HSE06 predicts that BiScCaRaO6 (space group F-43m) (remark: doubtful) has a harmonic mean of the directional hole effective masses of 1.206 m₀.